Computed values

r2SCAN+rVV10 run on the 180° domain wall on (21-30) in wurtzite CuBr, an IDB* with a kink every 2½ cells, whose step moves those kinks (remark: this method missed its lab check) finished: dilatation normal to the domain wall = -17 pm
r2SCAN+rVV10 run on the 180° domain wall on (10-10) in wurtzite CdSe, the zigzag inversion boundary IDB*, at +3% biaxial strain across the polar axis (remark: this method missed its lab check) finished: dilatation normal to the domain wall = 10 pm
r2SCAN+rVV10 run on (10-10)-oriented 180° domain wall in SiC with the wurtzite structure, the zigzag inversion boundary IDB*, at +4% biaxial strain across the polar axis (remark: this method missed its lab check) finished: dilatation normal to the domain wall = 4 pm
r2SCAN+rVV10 run on (10-10)-oriented 180° domain wall in BN with the wurtzite structure, the zigzag inversion boundary IDB*, at +4% biaxial strain across the polar axis (remark: this method missed its lab check) finished: dilatation normal to the domain wall = 5 pm
r2SCAN+rVV10 run on (11-20)-oriented 180° domain wall in AlN with the wurtzite structure, the armchair inversion boundary, at +3% biaxial strain across the polar axis (remark: this method missed its lab check) finished: dilatation normal to the domain wall = 4 pm